Simulation summary

Task: estimate the PW6B95-D3(BJ)//ωB97X-D3(BJ) result for the bimolecular gas-phase exchange ReF6 + SiCl4 → ReClF5 + SiCl3F (remark: not checked against measurements; strong spin-orbit coupling is left out).
Answer: reaction enthalpy at 298 K -47.1 kJ/mol

Task: estimate the r2SCAN+rVV10 result for NH2 adsorbed on bare NiO(100) (coverage 0.73 per nm², intact) (remark: no Hubbard U).
Answer: deformation energy of the surface 0.23 eV, deformation energy of the adsorbate 0.04 eV, interaction energy of the deformed adsorbate and surface -1.69 eV, nonlocal dispersion term of the adsorption energy -0.13 eV, zero-point energy change on adsorption 0.14 eV and highest harmonic wavenumber of the adsorbate 3570 cm-1

Q: What does CCSD(T)//ωB97X-D3(BJ) give for the gas-phase dissociative ionization e⁻ + Al(EtCp)Me2 → Al(EtCp)Me + CH3⁺ + 2 e⁻ (remark: not checked against measurements)?
A: The thermochemical threshold energy at 0 K is 13.10 eV.

Q: What does RPBE//rev-vdW-DF2 give for the dissociation of adsorbed CH3CH(CH3)OH into adsorbed CH3CH(CH3)O and H on F-precovered Ru(0001) (11.8 F atoms per nm²) (slab cell with a surface area of 1.02 nm²)?
A: The activation barrier from the adsorbed reactant is 2.21 eV, the energy of the transition state relative to the gas-phase reactant is 1.78 eV and the energy of the transition state less that on the clean surface, both relative to the gas is 0.94 eV.

Q: What does r2SCAN give for an O atom (bonded to 4 In; 3.74 Å from the defect) at an O vacancy (charge +2; the missing O was bonded to 2 In and 1 Ga; nearest metals Ga at 1.9 Å, In at 2.5 Å, In at 2.8 Å, In at 3.2 Å and In at 3.6 Å) in amorphous indium-gallium oxide (2:1 In:Ga) (remark: not checked against measurements; a learned potential made the glass; includes a lasting rearrangement of the glass; without the cell's charged background, about 0.2 eV higher per unit of positive charge; with the core hole its sign may differ)?
A: The initial-state O 1s binding-energy shift (relative to its element's mean in the defect-free film) is -0.11 eV and the initial-state O 1s binding-energy shift (relative to the same atom without the defect) is -0.16 eV.

Task: estimate the HSE06 result for the F-vacancy pair (F_O–V_Hf) in HfSiO4 (I41/amd) (charge 0, spin 1/2, about C1 symmetry, nucleus: Si with 4 O at 1.60 to 1.69 Å, 1.69 Å from the atom with the most spin) (remark: this charge is never the stable one).
Answer: net spin on the atom (in its Voronoi cell) -0.005 electrons, net s spin on the atom (in its PAW sphere) -0.004 electrons, net p spin on the atom (in its PAW sphere) -0.009 electrons and net d spin on the atom (in its PAW sphere) 0.002 electrons

Q: What does HSE06 give for Ir on Zr's site in monoclinic ZrO2 (P21/c) (charge +1, spin 1, about C1 symmetry, nucleus: Zr with 7 O at 2.04 to 2.27 Å, 3.21 Å from the atom with the most spin) (remark: hardly checked against measurements for such a metal; the ground state is unsure; the isotropic part is numerically unsure by about 3 MHz; the isotropic part lacks core polarization)?
A: The isotropic ⁹¹Zr hyperfine coupling a is -10.5 MHz.

Task: estimate the transition-state theory on HSE06-D3(BJ)//r2SCAN+rVV10 result for the etch step (*Ge)GeF3 + HF(g) + H2O(g) → *GeH + GeF4(g) + H2O(g) (HF breaking the last Ge-Ge back bond, with H2O as the proton's relay; once the site has reacted with 2 HF) on Ge(111) with a single hydrogen atom chemisorbed on each first-layer germanium atom (A_cell = 1.25 nm²) (remark: r2SCAN+rVV10 missed its lab check on barriers; a barrierless path may exist; a lower path may exist; other bonds change too; the products lie above the transition state).
Answer: log10 of the rate constant of crossing the barrier in s⁻¹ (from the adsorbed state, 25 °C) -23.2, log10 of the rate constant of crossing the barrier in s⁻¹ (from the adsorbed state, 250 °C) -8.3 and log10 of the rate constant of crossing the barrier in s⁻¹ (from the adsorbed state, 600 °C) -0.3